Computed values

## Ca₄SbCl₅ (Immm, #71)
PET-OMat-S (machine-learned potential) results
lowest q = 0 optical phonon frequency ν_opt (minus sign if imaginary): 25.48 cm-1

## ZnTe (zinc telluride) (F4̄3m, #216), +0.8% uniaxial strain along [111]
DFT-PBEsol results
strain energy per atom: 0.388 meV/atom
uniaxial normal stress (compression negative): 0.634 GPa

## AlB5N6 (P3m1), at 5 GPa
DFT-HSE06 results
theoretical energy gap: 4.81 eV

## BeCdPb2Bi4 (I-4)
PET-OMat-S (machine-learned potential) results
average volume per atom: 37.0 Å3/atom

## Cu2O (Pn-3m), at 4 GPa
vdW-DF3-opt1 results
theoretical energy gap: 0.70 eV
observed: Cu2O (Pn-3m) at ambient pressure: band gap 2.1 eV (298 K)

## Al₄PAs₂Sb (P4̄m2, #115)
DFT (LDA) results
m_e*: 0.29 m₀

## ThCr2Si2-type SrCo₂Si₂ (I4/mmm, #139)
DFT-r2SCAN results
average volume per atom: 16.5 Å3/atom

## Re4S4Te3Se (R3m)
DFT-PBEsol results
average volume per atom: 20.4 Å3/atom

## In₃SbTe₂ (Immm, #71), at 2 GPa
PET-OMat-S (machine-learned potential) results
average volume per atom: 29.1 Å3/atom

## Mg3V2O8 (Cmce), +1% biaxial strain in the (001) plane
DFT-HSE06 results
average volume per atom: 11.1 Å3/atom

## Ba6HfO8 (Fm-3m)
DFT-r2SCAN results
average volume per atom: 20.8 Å3/atom

## TiSiO₄ (Pnc2, #30)
DD-PBE0 results
theoretical energy gap: 4.15 eV

## Cs₂PbF₆ (cesium lead fluoride) (P3̄m1, #164), at 6 GPa
DFT-PBEsol results
lowest q = 0 optical phonon frequency ν_opt (minus sign if imaginary): 83.71 cm-1
direction-averaged optical dielectric constant: 2.779
static refractive index n(0) averaged over directions: 1.667
Δn (n_e − n_o): -0.023

## Ta₂Mo₃VC₃ (tantalum molybdenum vanadium carbide) (P3m1, #156)
DFT-r2SCAN results
average volume per atom: 12.7 Å3/atom

## intermetallic MnIrPtAu (Pmmm, #47)
DFT-r2SCAN results
mean density of states in a window of roughly ±0.4 eV centred on E_F: 0.814 states/eV per atom
max. atomic spin moment m_s: 4.114 Bohr magnetons

## Cs2Li4Br3Cl3 (I222)
LDA (VWN) results
theoretical energy gap: 4.53 eV

## ScAlPAs (R3m), +0.5% biaxial strain in the (11-20) plane
DFT-r2SCAN results
unit-cell parameter c: 40.95 Å
crystallographic density D_x: 3.006 g/cm3
mean nearest-neighbour (NN) spacing: 2.476 Å
minimum first-shell distance around P: 2.381 Å
distance from phosphorus to the furthest atom in its first coordination sphere: 2.583 Å
relative change in the (112̄0) interplanar spacing: -0.450 %

## intermetallic W₃Mo₅ (P4/mmm, #123), on the lattice of W3Cr5
DFT-PBEsol results
lowest q = 0 optical phonon frequency ν_opt (minus sign if imaginary): 92.06 cm-1

## intermetallic LaPdCuZn (R3m, #160), -1.2% biaxial strain in the (11-20) plane
PET-OMat-S (machine-learned potential) results
strain energy per atom: 2.038 meV/atom
mean in-plane stress σ_∥ (positive = tensile): -1.383 GPa

## YAgSn (P-6m2)
DFT-PBEsol results
incompressibility: 80 GPa

## intermetallic RhPt₂Zn (Cmmm, #65), -4.5% biaxial strain in the (001) plane, other dimensions held
PET-OMat-S (machine-learned potential) results
strain energy per atom: 106.9 meV/atom
mean in-plane stress σ_∥ (positive = tensile): -29.56 GPa

## K₂NaLiTeSe (I2₁2₁2₁, #24)
DFT (LDA) results
enthalpy of formation: -1.18 eV/atom

## Sr₃SSe₂ (P3̄m1, #164)
HISS results
m_e*: 0.38 m₀

## BaPtTeO₆ (P312, #149)
DFT-PBEsol results
ε_s: 9.9

## NaCa₂PO (P4/mmm, #123)
DFT-PBEsol results
hole effective mass (harmonic mean over directions): 0.223 m₀
Hill shear modulus: 50.54 GPa
Young's modulus (Voigt–Reuss–Hill average): 120.7 GPa
single-crystal elastic constant C11: 146.6 GPa
single-crystal elastic constant C12: 39.83 GPa

## MoFe₃Si₂ (molybdenum iron silicide) (P4/mmm, #123)
HISS results
mean density of states in a window of roughly ±0.2 eV centred on E_F: 0.253 states/eV per atom

## intermetallic CaCuSn (P4/nmm, #129)
HISS results
lowest q = 0 optical phonon frequency ν_opt (minus sign if imaginary): 55.14 cm-1

## ScGaCu₂O₄ (scandium gallium copper oxide) (P6̄m2, #187), 2 + 2 superlattice
DFT-r2SCAN results
orientation-averaged phonon thermal conductivity at 300 K: 14.31 W/mK
lattice contribution to the thermal conductivity normal to the c axis at 300 K: 11.91 W/mK
c-axis lattice thermal conductivity at 300 K: 19.12 W/mK
isotopically pure lattice thermal conductivity κ_pure at 300 K, averaged over x, y and z: 14.49 W/mK

## Cd4Hg2S3TeSe2 (Cm)
SG4 results
average volume per atom: 27.6 Å3/atom

## CsLaZnTe3 (Cmcm)
DFT-r2SCAN results
direction-averaged optical dielectric constant: 5.630
static refractive index n(0) averaged over directions: 2.373

## Ca2MgO3 (P-3m1)
SevenNet-0 (machine-learned potential) results
remark: without LO-TO splitting
highest-frequency Γ mode without LO–TO splitting: 520 cm-1

## NbMoRh₂Pt₂Zn₂ (C222, #21)
SevenNet-l3i5 (machine-learned potential) results
lowest q = 0 optical phonon frequency ν_opt (minus sign if imaginary): 49.21 cm-1